A pair made of a Sr-for-La substitution and H in an interstitial position in A-type lanthanum sesquioxide (charge 0, C1 symmetry, atom: the defect's H, with 1 O, 1 Sr and 2 La as neighbours) was studied in DFT-r2SCAN, where its highest single-atom vibrational wavenumber with all other atoms frozen equals 3408 1/cm, its middle principal Einstein frequency of the atom with the rest of the lattice held fixed equals 1122 1/cm and its lowest principal Einstein frequency of the atom with the rest of the lattice held fixed equals 532 1/cm.

Within harmonic transition-state theory on optB88-vdW//rev-vdW-DF2, the reaction AlClI2* → AlClI* + I* on Al/Cu-terminated η2-CuAl(001) (axes b < c < a) (remark: the same calculation in rev-vdW-DF2 missed its lab check on barriers) is found to have a 200 °C forward rate constant, log10(k/s⁻¹) of 9.0, a 300 °C forward rate constant, log10(k/s⁻¹) of 9.6, a 400 °C forward rate constant, log10(k/s⁻¹) of 10.1, a common logarithm of the rate constant of the back reaction in s⁻¹ per site, at 300 °C and unit coverages of 9.6 and a log10 of the fraction of gas-phase collisions with the surface that lead to reaction at 300 °C of 0.0.

Within DFT-r2SCAN, an O atom (bonded to 3 In and 1 Ga; 3.02 Å from the defect) at an O vacancy (charge +2; the missing O was bonded to 2 In and 1 Ga; nearest metals In at 1.9 Å, In at 2.3 Å, Ga at 2.6 Å, Ga at 3.1 Å and In at 3.2 Å) in a-In-Ga-O (cation ratio In:Ga = 1:1) (remark: such values missed their lab check; a learned potential made the glass) is found to have an oxygen-17 quadrupolar coupling C_Q of 2.94 MHz and a ηQ of 0.48.

The band of the umbrella of CH3 bonded to Si (3 modes per cell) at the reacting site before the step O-H* + HfCl4 → O-HfCl3* + HCl on trimethylsilylated α-cristobalite SiO2(101) (2.4 OSiMe3/nm², 2.4 OH/nm²) (lateral cell size 1.6 nm²) was studied in r²SCAN+rVV10 (remark: such values missed their lab check in r2SCAN+rVV10; one of several forms of this termination), where its lowest harmonic normal-mode frequency within the band equals 1266 1/cm and its ν̃_harm of the band's highest-wavenumber component equals 1272 1/cm.